DFT results

- gadolinium oxide chloride(1 0 0) surface in #129, 7.8 Å film: DFT-PBEsol maximum site-projected spin moment 6.855 μ_B
- MnPtPd2 in #123, neutral Pt-on-Mn antisite (Pt_Mn), 32-atom cell, from the pure elements: SevenNet-l3i5 (machine-learned potential) defect formation energy 1.40 eV
- rock-salt strontium monoxide, substitutional Bi on the Sr site (Bi_Sr), 1 in 16: DFT (r2SCAN) substitution energy E_sub 6.21 eV
- MgWRh2 in #123, substitutional Ta on the W site (Ta_W), 1 in 8: hybrid DFT (HSE06) N(E) within ~0.4 eV of EF 0.418 states/eV per atom